DFT results

compound, symmetry, system, functional, remark, result
wurtzite-derived BeSiN₂, -, "Mo_{Si} center, on 1 of 8 sublattice sites", r2SCAN+D3(BJ)-ATM, doubtful: the result may have an error that comes from the set-up or the analysis, maximum local spin moment 1.095 μ_B
LaPdAl₁₁, C2/m, "Ni_{Pd} center, on 1 of 4 sublattice sites", r2SCAN, -, density of electronic states g(E) within roughly 0.4 eV on either side of the Fermi level 0.415 states/eV per atom